Calculations on rhombohedral NaScTe2 (R3m) with r2SCAN meta-GGA yield a volume of 32.2 Å3/atom.

With HSE06 hybrid DFT, we obtain for tetragonal CsRbTe (P4/nmm) a volume of 51.7 Å3/atom.

With DFT (PBEsol), we obtain for tetragonal Cs2GeHgSe4 (I-42m) ([110] axis strained uniaxially by -1.2%) a volume of 31.5 Å3/atom.

Calculations on orthorhombic AlGa3NSb3 (Pmm2) with HSE06 hybrid DFT yield a volume of 23.0 Å3/atom.